The band of the Si-O stretch of OH bonded to Si (mixed with the motion of the slab's own bonds; the lower in wavenumber of 2 such; one mode per cell) at the reacting site after the step O-H* + O-HfI3* → (O)2HfI2* + HI (earlier: HfI4 binds at O-H and loses I as HI) on a-SiO2 (4.1 OH/nm²) (computational cell 1.5 nm² in area) was studied in r²SCAN+rVV10 (remark: not checked against measurements; one small patch, and a learned potential made the glass; the product may have lower forms), where its infrared intensity (per cell, field normal to the surface) equals 0.9 km/mol.